Calculated properties

Task: estimate the r2SCAN meta-GGA result for Zr substituting for Al at the Σ5 (310)[001] symmetric tilt grain boundary in CsCl-type NiAl (substituting for Al 1.9 Å from the boundary plane, one solute atom per 0.78 nm²) (remark: not checked against measurements).
Answer: E_seg vs. substitutional solute in bulk NiAl (E_seg < 0: segregation favored) -0.99 eV